Computed values

- rhombohedral Ca$_{2}$Pt$_{3}$Au in No. 166: AM05 heat of formation -0.80 eV per atom